compound & case & theory & remark & solution energy referenced to the solute's elemental chemical potential [eV] & solution enthalpy at the solid solubility limit [eV] & ΔV [Å³ per solute atom] & binding energy E_b of the most strongly bound adjacent solute–vacancy pair [eV] \\
\hline
fcc platinum & Sn in dilute solid solution & r²SCAN & it replaces Pt & -1.39 & 0.18 & 3.7 & 0.19 \\